Compound, Space group, Case, Theory, Result
C8H13ClN4O3, "C2, no. 5", -, r²SCAN+rVV10, V/N 8.9 A^3/atom
GaMg2AgTe4, "I-42m, no. 121", -, HSE06, calculated direct band gap 2.18 eV; calculated Eg^SOC 1.94 eV; calculated min. direct gap (incl. SOC) 1.94 eV
Ga2Al2GeO8, C2/m, -, r²SCAN, mh at 9° to the (001) plane normal 3.6 m_e; hole mass along the b-axis 4.8 m_e; hole effective mass at 9° from the a axis 22 m_e
Sc3Zr3In, P63/m, -, r²SCAN, nearest-neighbour bond length d(Sc–Zr) 3.11 angstrom; nearest-neighbour bond length d(Sc–In) 3.18 angstrom
Al4CoBa, "Pmma, no. 51", -, r²SCAN, real dielectric function ε1(633 nm) 6.0; ε″(633 nm) 20
WLaO4F, "C2/m, no. 12", -, r²SCAN, nearest-neighbour bond length d(W–O) 1.76 angstrom; nearest-neighbour bond length d(La–F) 2.34 angstrom
CuRbS, "Pnma, no. 62", -, r²SCAN+rVV10, Rb 4p PDOS per atom integrated over occupied states 6.0; occupied Rb 4p band centre relative to the VBM -11.14 eV; Cu 3d PDOS per atom integrated over occupied states 9.7; occupied Cu 3d band centre relative to the VBM -1.83 eV; S 3p PDOS per atom integrated over occupied states 5.2; occupied S 3p band centre relative to the VBM -2.69 eV
PdIrRu, "P3m1, no. 156", recoil-free γ-ray resonance absorption by iridium-193, r²SCAN, average Mössbauer isomer shift (IS) referenced to iridium metal 0.41 mm/s